Computed values

| Formula | Space group | Case | Method | Remark | Result |
|---|---|---|---|---|---|
| six-coordinated surface site of GaF₃(01-12) | - | reaction Ga* + F* + Si(CH3)3(OCH3)(g) → Ga(OCH3)* + SiF(CH3)3(g) at a top Ga atom (originally bonded to 6 F), periodic surface cell, 2.01 nm² in area | rev-vdW-DF2//r2SCAN+rVV10 | not checked against measurements; a state may be metastable | reaction energy of the ligand's uptake -0.78 eV |
| am-HfO₂ with a surface OH concentration of 6.7 per nm² | - | Cl atom (bonded to Nb; Cl-Nb 2.32 Å; one of 3 alike) of intact adsorbed NbCl5, adsorbed at an areal density of 0.84/nm² | r2SCAN ΔSCF on r2SCAN+rVV10 geometries | its lab check passed, but had no case like this; one small patch, and a learned potential made the glass; a bond of the surface opens | core-level Cl 2p3/2 binding energy (from the vacuum level of the adsorbate-free surface, calibrated to one measured line) 202.74 eV |
| InAl7N8 | Cm | interstitial Pt, an ordered alloy, with chemical potentials relative to the elements of -1.88 eV for Pt | r2SCAN with HSE06 band edges | a lower state may be missing; not checked against measurements | formation energy with Fermi level at valence band top (charge +1) 6.01 eV; formation energy with Fermi level at valence band top (charge 0) 7.51 eV; formation energy with Fermi level at valence band top (charge -1) 12.38 eV; formation energy with Fermi level at valence band top (charge -2) 17.42 eV; formation energy with Fermi level in mid gap 7.51 eV |
| diamond cubic Si | Fd-3m | Sb on Si's site next to interstitial Si, net spin 1 μB at charge 0 and 0 μB at charge -1 | HISS | it has rearranged away from the named sites; this method missed its lab check | transition level above valence band (0/-1) 1.06 eV; transition level below conduction band (0/-1) 0.36 eV |
| Mo(acac)3(ads) → Mo(acac)2(ads) + acac(ads) on CH₃-precovered Mo(110) (4.6 CH₃/nm²) | - | 1.75 nm² cell, acac: acetylacetonate | r2SCAN+rVV10//rev-vdW-DF2 | the same calculation in rev-vdW-DF2 missed its lab check on clean surfaces' barriers; any barrier to entering the layer is left out | energy of the transition state relative to the gas-phase reactant -1.97 eV |
| gaseous Fe(CO)3(PF3)⁺ | - | doublet, cation of: tricarbonyl(trifluorophosphine)iron | ωB97X-D3(BJ) | a ground state's spin is unsure | zero-point energy 0.991 eV |
| Si₀.₅Ge₀.₅(100)-(2×1) bearing one H on each dimer atom, following adsorption of 2.4 HCl per square nanometre | - | periodic surface cell, 1.23 nm² in area | r2SCAN+rVV10 | a rebuilt layer, which a real surface needn't reach; one random arrangement of the alloy | mean Bader charge before the modification (surface Si bonded to 1 H of the added atoms) 0.07 e; mean Bader charge after the modification (surface Si bonded to 1 H of the added atoms) 0.79 e; mean length of the intact back bonds to Ge, Si before the modification (surface Si bonded to 1 H of the added atoms) 2.386 Å; mean length of the intact back bonds to Ge, Si after the modification (surface Si bonded to 1 H of the added atoms) 2.374 Å |
| monoclinic zirconia | - | complex of hydrogen in an interstitial position and an aluminum dopant on a zirconium site, charge -1, spin 1/2, about C1 symmetry, nucleus: Al with 6 O at 1.88 to 2.10 Å, part of the defect, 4.25 Å from the atom with the most spin | r2SCAN on HSE06 geometries | this charge is never the stable one; the isotropic part lacks core polarization | isotropic ²⁷Al hyperfine coupling a 0.33 MHz; axial ²⁷Al hyperfine coupling b (A∥ = a + 2b) 0.11 MHz |
| CHNH(ads) → CH(ads) + NH(ads) on mixed-terminated (Al/Ru) RuAl(110) | - | - | optB88-vdW//rev-vdW-DF2 | not checked against measurements | reaction energy (each species adsorbed separately) -0.54 eV |
| copper | Fm-3m | substitutional Mn-Ru pair (both on Cu sites), separated by 3.57 Å, their lattice sites by 3.57 Å, 4 host atoms adjacent to both, 108-site supercell | r²SCAN | - | magnetic moment of Mn 3.94 μB; magnetic moment of Ru 0.12 μB |
| initially clean Ge(100)-p(2×2) (asymmetric dimers) with 6.3 Cl/nm² added | - | recoil ejection of GeCl from the surface, one run with GeCl recoiling as a unit at an initial 6.591 eV along the outward normal, bound to the surface by 3 Ge–Ge bonds, its Ge starting 2.03 Å below the uppermost atom, 1.28 nm² supercell at 0 K | r2SCAN molecular dynamics | - | force pulling the GeCl back (at 166.52 fs) 0.70 eV/Å; force pulling the GeCl back (at 202.25 fs) 0.31 eV/Å |
| interstitial H near the interface of HfO2 on Ge(001) | - | 0.2 Å into the Ge from interface 1, the upper (001) face of Ge against HfO2, bonded to 1 O at charge +1, bonded to 1 O at charge -1, Fermi level at the VBM of Ge, against H2 molecules | HSE | one site in one model; includes a wider rearrangement of the stack; not checked against measurements | formation energy (charge +1) -1.97 eV |
| amorphous In-Zn oxide (In:Zn = 1:3) | - | O atom (bonded to 2 In and 2 Zn at 1.96 to 2.26 Å), defect-free, quenched sample 5 | HSE06 on r2SCAN geometries | such values missed their lab check; a learned potential made the glass; the sign means little, as η is near 1 | quadrupole coupling C_Q of ¹⁷O -2.79 MHz |
| the aqueous oxidation of the Si-P bond of SiH2(OH)-PH2 (a cluster model of phosphorus-doped silicon) by H2SO5 | - | 3 further explicit waters, etchant at 1 mol/L, its parts already together, multistep oxidation | ωB97M-V/SMD//B3LYP-D4 | this method missed its lab check; in ωB97M-V/SMD it lies below a neighboring minimum, so is no barrier from that side | Gibbs energy of the second transition state relative to the separated reactants (2 H transfers, 25 °C) -317.4 kJ/mol; Gibbs energy of the fourth transition state relative to the separated reactants (Si-P breaks, 25 °C) -345.3 kJ/mol |
| reaction Hf(CH3)2Cp2* → Hf(CH2)(CH3)Cp2* + H* on Hf/N-terminated HfN(100) | - | - | optB88-vdW//rev-vdW-DF2 | the same calculation in rev-vdW-DF2 missed its lab check; the barrier may be too low, as DFT didn't follow the whole path | energy of the transition state relative to the gas-phase reactant -0.10 eV |
| diffusion of Li along the fcc Rh Σ5 (310)[001] symmetric tilt GB | - | - | RPBE | the same calculation in r2SCAN missed its lab check; may depend on the cell's width | activation energy including any defect formation (along [001]) 1.85 eV; activation energy including any defect formation (along [1-30]) 1.40 eV; activation energy in the easiest direction minus the bulk's -1.82 eV; activation energy in the easiest direction minus the bulk's, plus the segregation energy -2.14 eV |